Simulation summary

We ran MACE-MPA-0 (machine-learned potential) on a (0001) slab of Fe2Ni (P-3m1, No. 164) (4.9 Å film) and found that its surface energy is 2.3 J/m².

When a (010) slab of ordered Ta0.5Nb0.5C (R-3m, No. 166) (7.9 Å film) is calculated with DFT (PBE) (remark: doubtful: it includes the strain energy of another functional's geometry), the surface energy is 3.3 J/m².

When a (010) slab of froodite (Bi2Pd) (8.5 Å film) is calculated with DFT (r2SCAN) (remark: doubtful: it includes the strain energy of another functional's geometry), the surface energy is 0.6 J/m².

When a (0001) slab of GaP (R-3m, No. 166) (6.4 Å film) is calculated with WC (remark: doubtful: it includes the strain energy of another functional's geometry), the surface energy is 0.9 J/m². Experimentally, GaP (F-43m) has a surface energy of 2.6 J/m² (single crystal, (100) face, indentation bend fracture).

We ran vdW-DF-C09 on a (100) slab of Ni2GaBi (Pmn21, No. 31) (8.1 Å film) (remark: doubtful: it includes the strain energy of another functional's geometry) and found that its surface energy is 1.5 J/m².

We ran DFT (PBEsol) on a (001) slab of ordered TiSi0.5Ge1.5 (P2/c, No. 13) (8.7 Å film) and found that its surface energy is 1.8 J/m².

We ran DFT (PBE) on a (111) slab of body-centered cubic Ta (9.6 Å film) and found that its surface energy is 2.7 J/m². Experimentally, Ta (Im-3m) has a mean surface energy of 2.5 J/m² (solid-vapor, at the melting point).

We ran DFT (PBEsol) on a (11-20) slab of ordered In0.5Ga0.5As (P3m1, No. 156) (8.3 Å film) and found that its surface energy is 0.5 J/m².